Simulation summary

Task: estimate the r²SCAN+rVV10 result for a shorted FeCAP made of (001)-oriented Pca21 Hf0.5Zr0.5O2 and W(110) electrodes (8 cation planes thick, ordered alloy, bcc W strained to fit the film, abrupt single-domain model, polarization counted from cubic fluorite, with Ta in place of all the outermost cations and 1/2 O added for each outermost cation at its top interface, polarized away from the top interface, at the interface that the polarization points toward) (remark: not checked against measurements).
Answer: areal density of contacts from the film's Hf to the electrode's W 15.1 per nm², shortest length of contacts from the film's Hf to the electrode's W 2.86 Å and mean length of contacts from the film's Hf to the electrode's W 3.31 Å